Calculated properties

We ran transition-state theory on r2SCAN+rVV10 on a single Sn adatom at an A step (with a square microfacet) of Re(0001) (remark: this method missed its lab check on barriers; the prefactor is assumed, and may be tenfold off) and found that its single-path rate of adatom descent at the step via atomic exchange at 25 °C is 1200 s⁻¹, its single-path rate of adatom descent at the step via atomic exchange at 100 °C is 74000 s⁻¹, its single-path rate of adatom descent at the step via atomic exchange at 250 °C is 8.4e+06 s⁻¹ and its single-path rate of adatom descent at the step via atomic exchange at 400 °C is 1.2e+08 s⁻¹.
We ran transition-state theory on PBEsol with r2SCAN+rVV10's prefactor on a single hafnium adatom at an A-type step, with its square microfacet, on Ag(111) (remark: the same calculation in r2SCAN+rVV10 missed its lab check on barriers; the adatom is metastable, as it's lower once it enters or rearranges the surface; the prefactor is assumed, and may be tenfold off; only a scale, as the barrier is under 3 kT) and found that its single-path rate of adatom descent at the step via atomic exchange at 25 °C is 1.3e+12 s⁻¹, its single-path rate of adatom descent at the step via atomic exchange at 100 °C is 1.3e+12 s⁻¹, its single-path rate of adatom descent at the step via atomic exchange at 250 °C is 1.3e+12 s⁻¹ and its single-path rate of adatom descent at the step via atomic exchange at 400 °C is 1.3e+12 s⁻¹.